YNi2 [Fd-3m], on the lattice of CmNi2
functional: DFT (PBEsol)
mean distance to the nearest neighbour: 2.634 Å
mean distance from the Y site to its 16 nearest neighbours: 2.953 Å

tetragonal ordered Ga$_{0.25}$Al$_{0.75}$Bi [P$\bar{4}$m2], cell parameters taken from GaAl$_{3}$Sb$_{4}$
functional: DFT (r2SCAN)
mean distance to the nearest neighbour: 2.670 Å
mean distance from the Bi site to its 4 nearest neighbours: 2.670 Å

Cr2InB2 [Cmmm], +4.5% uniaxial strain along [010], other dimensions held
functional: DFT (r2SCAN)
mean distance to the nearest neighbour: 2.122 Å
shortest distance from In to its first shell of neighbours: 2.771 Å
longest distance from In to its first shell of neighbours: 2.975 Å

GaAlAsSb [Pmc21], +1% biaxial strain in the (100) plane, other dimensions held
functional: hybrid DFT (HSE06)
mean distance to the nearest neighbour: 2.533 Å
shortest distance from Sb to its first shell of neighbours: 2.648 Å
longest distance from Sb to its first shell of neighbours: 2.674 Å

TiS2 [Pca21], on the lattice of HfS2
functional: DFT (r2SCAN)
mean distance to the nearest neighbour: 2.394 Å
mean distance from the Ti site to its 7 nearest neighbours: 2.604 Å

MgHfPd2 [Fm-3m], +3% biaxial strain in the (111) plane, other dimensions held
functional: DFT (r2SCAN)
mean distance to the nearest neighbour: 2.801 Å
shortest distance from Mg to its first shell of neighbours: 2.798 Å
longest distance from Mg to its first shell of neighbours: 2.882 Å

Sn5Se4Te [I4/mmm], on the lattice of Pb5Se4Te
functional: DFT (r2SCAN)
mean distance to the nearest neighbour: 2.954 Å
mean distance from the Sn site to its 6 nearest neighbours: 3.129 Å

3R-WS$_{2}$ [R3m], [1$\bar{1}$00]–[11$\bar{2}$0] shear strain: +3%
functional: rev-vdW-DF2
mean distance to the nearest neighbour: 2.406 Å
shortest distance from W to its first shell of neighbours: 2.405 Å
longest distance from W to its first shell of neighbours: 2.429 Å